DFT results

PBEsol run on amorphous InGaZnO4 slab bearing 6.9 OH per square nanometer of surface, band of the O-H stretch of OH bonded to Ga (one mode per cell) at the reacting site before the step O-Si(SiCl3)Cl2* + H2O → O-Si(SiCl3)Cl(OH)* + HCl (earlier: Si2Cl6 binds at O-H and loses Cl as HCl; SiCl3 = trichlorosilyl), slab model with a cell area of 1.2 nm² (remark: one small patch, and a learned potential made the glass) finished: average length of the stretching bonds = 0.973 Å
r2SCAN+rVV10 run on low-cristobalite SiO2(101) (single-silanol coverage: 4.9 nm⁻²), band of the Hf-O stretch of OH bonded to Hf (mixed with the motion of the slab's own bonds; the higher in wavenumber of 2 such; one mode per cell) at the reacting site before the step O-Hf(C5H5)(OH)2* + H2O → O-Hf(OH)3* + CpH (earlier: HfCp(NMe2)3 binds at O-H and loses NMe2 as HNMe2, then H2O replaces the grafted group's NMe2 with OH, releasing HNMe2 (twice)), slab model with a cell area of 1.6 nm² finished: average length of the stretching bonds = 1.940 Å, longitudinal interatomic force constant (Cartesian IFC) of the bond = 21.3 eV/Å²
r2SCAN+rVV10 run on H-covered GaN(0001), band of the Ga-H stretch of GaH bonded to three N (2 modes per cell) at the reacting site before the step H* + H* → H2(g) (at two neighbouring top atoms (Ga-H and Ga-H); with H on three top atoms in four), slab model with a cell area of 1.0 nm² finished: average length of the stretching bonds = 1.549 Å, longitudinal interatomic force constant (Cartesian IFC) of the bond = 13.1 eV/Å²
r2SCAN+rVV10 run on Ru(0001) covered by a quarter monolayer of hcp-hollow O in a (2×2) structure, band of the C-H stretch of CH3 bonded to N (the 2nd highest in wavenumber of 3 such; one mode per cell) at the reacting site after the step Ti(NMe2)4 → Ti(NMe2)3* + NMe2*, slab model with a cell area of 1.0 nm² (remark: the product may have lower forms) finished: average length of the stretching bonds = 1.116 Å, longitudinal interatomic force constant (Cartesian IFC) of the bond = 23.7 eV/Å²
r2SCAN+rVV10 run on β-phase Si3N4 (0001) surface with areal densities of 6.0 NH2/nm² and 6.0 NH/nm², band of the C-C stretch of CH bonded to two C and Hf (mixed with the bend of CH bonded to two C and Hf; C-C stretch of CH3 bonded to C; the highest in wavenumber of 3 such; one mode per cell) at the reacting site after the step N-H* + Hf(MeCp)2Me(OMe) → N-Hf(MeCp)2(OMe)* + CH4, slab model with a cell area of 1.5 nm² (remark: the product may have lower forms) finished: average length of the stretching bonds = 1.414 Å, longitudinal interatomic force constant (Cartesian IFC) of the bond = 28.9 eV/Å², band composition (share of the assigned motion) = 45 %